Simulation summary

According to r2SCAN+D3(BJ)+SOC, Au3Ag2 (P4/m) has a density of states within about 0.2 eV of the Fermi level of 0.249 states/eV per atom.
According to r²SCAN, Mg2Sb3As (Cm) has a mean distance from Sb to its 7 nearest neighbours of 3.121 Å and a mean distance from As to its 7 nearest neighbours of 3.058 Å.
According to LDA, Be_{Mg} in ordered Mg0.25Cd0.25Zn0.5Se (Pmm2) (1/4 substitution) (remark: doubtful: it includes the strain energy of another functional's geometry) has a substitution energy of 1.03 eV.
At the r2SCAN+SOC level, the WTaSi4 (110) surface (P4/mmm) (slab thickness = 9.1 Å) shows a density of states within about 0.2 eV of the Fermi level of 0.555 states/eV per atom.
According to rev-vdW-DF2, ordered WS1.5Te0.5 (R3m) has an elastic constant C44 of 15.11 GPa and a Poisson's ratio (Hill average) of 0.219.
According to r²SCAN, a neutral Co vacancy (14-fold site) in Fe2Co3Pt (P-3m1) (36-atom cell) has a density of states within about 0.4 eV of the Fermi level of 0.691 states/eV per atom, a spin polarisation near the Fermi level of -61.54 %, a net spin moment of the cell of 70.36 μB and a largest spin moment on one atom of 3.132 μB.
According to PBEsol, Ni2ZrSi2 (P4/nmm) has a formation energy of -0.89 eV per atom.
At the PET-MAD-S 1.6 (machine-learned potential) level, Se substituting for N in delta′-Ti2N (I41/amd) (1 in 10) shows a substitution energy of 4.85 eV.
According to optPBE-vdW, N substituting for S (next to 2 Hg and 4 Mg) in Mg3HgS4 (Cmmm) (1 in 16) (remark: doubtful: it includes the strain energy of another functional's geometry) has a substitution energy of 3.15 eV.
According to MACE-MPA-0 (machine-learned potential), ordered Hg0.25Zn0.75Se0.125S0.875 (Cm) (dopants on nearby sites) has an interaction energy of the pair (negative for attraction) of 0.139 eV.
According to r²SCAN, GaAg2MgF7 (Pm) has a lattice constant a of 7.673 Å, a lattice constant b of 7.253 Å and a lattice constant c of 10.19 Å.
According to HISS, ordered ZrTaSe3.5S0.5 (P3m1) (far configuration) has a density of states within about 0.4 eV of the Fermi level of 0.285 states/eV per atom.
According to PBEsol, the (110) surface of Rb2TcCl2I4 (C2/m) (6.1 Å film) has a work function of 5.18 eV.
At the r2SCAN+SOC level, Mo6Ti2CN3 (C2) shows a density of states within about 0.4 eV of the Fermi level of 0.446 states/eV per atom.
According to r2SCAN+rVV10, the Al5Ni4Ti (110) surface (P4/mmm) (slab thickness = 8.0 Å) has a work function of 4.68 eV.
At the GAM level, the cadmium metastannate (11-20) surface (R3c) (slab thickness = 8.3 Å) shows an electron affinity of 5.44 eV.
At the r²SCAN level, a slab cut parallel to the (100) plane of Rh2Zr (with a thickness of about 11 Å) shows a density of states within about 0.2 eV of the Fermi level of 0.754 states/eV per atom.
According to r²SCAN, the (100) surface of BaNi2Si (Pmmn) (4.0 Å film) (remark: doubtful) has a density of states within about 0.2 eV of the Fermi level of 0.444 states/eV per atom.
At the r2SCAN+D3(BJ)-ATM level, O substituting for N (site 3 of 4) in Ga3N2P (Cm) (1 in 12) shows a calculated widest gap near the Fermi level of 0.249 eV and a calculated gap between filled and empty levels of 0.000 eV.
According to MACE-MPA-0 (machine-learned potential), Cu7Au6 (R-3m) (remark: without LO-TO splitting) has a highest zone-center phonon frequency of 265 cm⁻¹.
At the HSE06 level, the (110) surface of Cs2RbGaF6 (Fm-3m) (9.7 Å film) shows an ionization potential of 8.45 eV.
At the HSE06 level, Sn_{In} (12-fold site) in In3Cu2Ag7 (Pm) (1/9 substitution) shows a density of states within about 0.4 eV of the Fermi level of 0.242 states/eV per atom.
According to MS0, MnK2H6 (Fm-3m) (remark: doubtful: it includes the strain energy of another functional's geometry) has a formation energy of -0.27 eV per atom.
At the LDA level, Ag2Ba (Cmmm) (remark: doubtful) shows a density of states within about 0.4 eV of the Fermi level of 0.393 states/eV per atom.